crystal, symmetry, theory, result, measured
Sr3Cr2H2O5, I4/mmm, DFT (PBE), density 4.68 g/cm³; energy above competing phases 64 meV/atom; cohesive energy 4.68 eV/atom, -
Rb5I3BrCl, Imm2, r2SCAN+rVV10, density 3.47 g/cm³; cohesive energy 2.99 eV/atom, -
VMnGe, Pmmn, DFT (r2SCAN), density 7.00 g/cm³; energy above competing phases 52 meV/atom; cohesive energy 4.18 eV/atom; states at Fermi level 0.56 per eV per atom, -
Cs2TlGaH6, Fm-3m, DFT (r2SCAN), density 5.33 g/cm³; energy above competing phases 115 meV/atom; cohesive energy 2.14 eV/atom, -
KLaO2, R-3m, DFT (r2SCAN), density 4.69 g/cm³; energy above competing phases -126 meV/atom; cohesive energy 5.48 eV/atom, "density = 4.72 g/cm³ (α-NaFeO2 type, X-ray density)"
RbAgSe, P4/nmm, r2SCAN+rVV10, density 5.49 g/cm³; energy above competing phases 24 meV/atom; cohesive energy 3.01 eV/atom, -
Cs2CrOF3, P21/m, r2SCAN+rVV10, density 5.01 g/cm³; energy above competing phases 127 meV/atom; cohesive energy 4.35 eV/atom, -
BaCuO2, Pnma, DFT (r2SCAN), density 6.00 g/cm³; cohesive energy 4.73 eV/atom, -